{"compound": "lutetium scandium palladium silicide LuSc2Pd4Si4", "space_group": "Immm, orthorhombic", "method": "r²SCAN", "shortest Pd–Si distance [Å]": 2.43, "shortest Sc–Si distance [Å]": 2.83, "shortest Lu–Si distance [Å]": 2.94}
{"compound": "PdIrTeO6", "space_group": "P-31c", "method": "r²SCAN", "formation energy [eV atom⁻¹]": -0.78}
{"compound": "rubidium lanthanum bismuth selenide Rb3La2BiSe6", "space_group": "C2/m, monoclinic", "method": "r2SCAN+rVV10", "E above hull [meV/atom]": 2, "cohesive energy per atom [eV atom⁻¹]": 4.17, "crystal density [g/cm^3]": 5.11, "SOC-corrected formation energy [eV atom⁻¹]": -1.669}
{"compound": "Pd6BiSb", "space_group": "P4/mmm", "method": "r²SCAN", "average QTAIM atomic volume of Pd [Å3]": 16.3, "average QTAIM atomic volume of Bi [Å3]": 18.9, "average QTAIM atomic volume of Sb [Å3]": 17.6}
{"compound": "thallium cadmium tin bromide Tl2CdSnBr6", "space_group": "R3, rhombohedral", "method": "r2SCAN+rVV10 shifted to the HSE06 gap", "theoretical energy difference ΔE (absorption onset minus band gap) [eV]": 0.53, "E_onset (direct absorption, α = 10/μm) [eV]": 2.99, "direct absorption coefficient at 589 nm [per μm]": 0.00, "theoretical maximum power conversion efficiency of a 0.5 μm thick solar cell from direct absorption [%]": 4.1}
{"compound": "K3SiPo3", "space_group": "C2/m, monoclinic", "method": "r2SCAN+rVV10", "occupation n_3p per K atom": 6.0, "DOS-weighted average of E − E_VBM over occupied K 3p states [eV]": -14.15, "occupation n_3p per Si atom": 2.5, "DOS-weighted average of E − E_VBM over occupied Si 3p states [eV]": -3.77, "occupation n_6p per Po atom": 4.8, "DOS-weighted average of E − E_VBM over occupied Po 6p states [eV]": -1.35}
{"compound": "intermetallic AgAu2Zn6", "space_group": "C2/m, monoclinic", "method": "r²SCAN", "N_4d(EF) of Ag in states/(eV·Ag atom)": 0.031, "N_5d(EF) of Au in states/(eV·Au atom)": 0.051, "N_3d(EF) of Zn in states/(eV·Zn atom)": 0.005}
{"compound": "intermetallic BaPd3Pt2", "space_group": "P6/mmm, hexagonal", "method": "r²SCAN", "N_5d(EF) of Ba in states/(eV·Ba atom)": 0.16, "N_4d(EF) of Pd in states/(eV·Pd atom)": 0.86, "N_5d(EF) of Pt in states/(eV·Pt atom)": 0.76}